DFT results

When orthorhombic SnPbZr2O6 in Pmm2 is calculated with DFT (LDA), the mean electron mass is 0.35 electron masses.
When monoclinic K3TaNb2O9 in Cm is calculated with DFT-PBEsol, the mean electron mass is 0.51 electron masses.
We ran GFN1-xTB (tight binding) on monoclinic Mo4SSe7 in Cm (under 4 GPa) (remark: doubtful) and found that its mean electron mass is 0.85 electron masses.
When tetragonal manganese dioxide (MnO2) in P4_2nm is calculated with DFT-PBE, the mean electron mass is 1.26 electron masses.
We ran rev-vdW-DF2 on monoclinic Sn3SO6 in P2_1/m and found that its mean electron mass is 0.90 electron masses.
We ran DFT-r2SCAN on Al4P3Sb in Cm (+1.2% shear strain between [010] and [001]) (remark: doubtful) and found that its mean electron mass is 0.33 electron masses.
We ran LAK on HfSnSi2O8 in I-4 and found that its mean electron mass is 0.50 electron masses.
We ran DFT-PBEsol on Cd4HgS5 in Imm2 (+3% biaxial strain in the (001) plane) and found that its mean electron mass is 0.08 electron masses.
When trigonal Ga4TeSe3 in P3m1 (shear strain of +1.5% between the [1-100] and [0001] directions) is calculated with DFT (LDA) (remark: doubtful: the gap is so narrow that the bands may be inverted), the mean electron mass is 0.06 electron masses.
We ran DFT (LDA) on monoclinic Sn2OF2 in C2/m (under biaxial strain of -1% in the (001) plane) and found that its mean electron mass is 0.53 electron masses.
We ran r²SCAN+D3(BJ) on Hf2TiS6 in C2/m (+2% biaxial strain in the (001) plane) (remark: doubtful) and found that its mean electron mass is 0.94 electron masses.
When orthorhombic Cu2InAlO4 in Imm2 (under biaxial strain of -1% in the (100) plane) is calculated with DFT-PBE, the mean electron mass is 0.54 electron masses.
When tetragonal SnSi4Ge5 in I-4 is calculated with DFT-r2SCAN (remark: doubtful), the mean electron mass is 0.26 electron masses.
We ran DFT-PBE on WO3 in Pm-3m (-3% uniaxial strain along [110], other dimensions held) (remark: doubtful) and found that its mean electron mass is 0.24 electron masses. Experiment gives unstrained WO3 (P21/c) an electron mass of 0.9 m_e (298 K, approximate value).
When orthorhombic scandium tantalate (ScTaO4) in Cmmm is calculated with DFT-r2SCAN (remark: doubtful), the mean electron mass is 0.86 electron masses.
We ran DFT-PBEsol on orthorhombic K2SeOF4 in Cmcm and found that its mean electron mass is 2.35 electron masses.
When tetragonal Ba2HfZrO6 in P4/mmm (lattice parameters set to Pb2HfZrO6 values) is calculated with LAK, the mean electron mass is 0.52 electron masses.
We ran PBEsol+D3(BJ) on α-SnCN2H5I3 in Amm2 and found that its mean electron mass is 0.19 electron masses.
When Cs2LiBiBr6 in Fm-3m (-1% uniaxial strain along [111]) is calculated with GLLB-SC (remark: doubtful), the mean electron mass is 0.56 electron masses.
We ran DFT-r2SCAN on orthorhombic CdZnGe4O10 in Amm2 (-2.4% biaxial (001) strain at constant perpendicular cell length) and found that its mean electron mass is 0.26 electron masses.
We ran DFT-r2SCAN on a two-dimensional structure of TiPt2S2Se4 (uniaxially strained by +2% along a shortest lattice vector, transverse dimensions unchanged) (remark: doubtful: the k-points may have missed a band edge, or a crossing of bands) and found that its mean electron mass is 1.13 electron masses.
When BaSrTiSnO6 in F-43m (on the lattice of BaSrZrSnO6) is calculated with DFT-PBE, the mean electron mass is 0.43 electron masses.
When Pb2TiSnO6 in Pmm2 is calculated with DFT (LDA), the mean electron mass is 0.58 electron masses.
When LuAlO3 in Imma (+3% shear strain between [100] and [010]) is calculated with DFT-PBEsol, the mean electron mass is 0.61 electron masses.
When Ga2BSbAs2 in P3m1 is calculated with DFT-PBEsol, the mean electron mass is 0.20 electron masses.
When tetragonal BaCd2PAs in P4mm is calculated with DFT-PBE, the mean electron mass is 0.21 electron masses.
When SnSi5C6 in P3m1 (-3% biaxial strain in the (0001) plane) is calculated with DFT-PBE, the mean electron mass is 0.46 electron masses.
When tetragonal YSc2AlN4 in I-4m2 (under biaxial strain of -1.5% in the (001) plane) is calculated with DFT-PBEsol (remark: doubtful: the gap is so narrow that the bands may be inverted), the mean electron mass is 0.16 electron masses.
We ran revPBE on TiO2 in P42nm (remark: doubtful) and found that its mean electron mass is 1.12 electron masses. Experimentally, TiO2 (anatase, I41/amd) has an electron mass of 1 m_e (single crystal).
We ran DFT-r2SCAN on trigonal ZnHgSSe in P3m1 and found that its mean electron mass is 0.07 electron masses.
When tetragonal Cs2SnZnBr6 in I4/m is calculated with DFT-PBE, the mean electron mass is 0.25 electron masses.
When Sn2Ge2SSe3 in Pm is calculated with rVV10, the mean electron mass is 0.36 electron masses.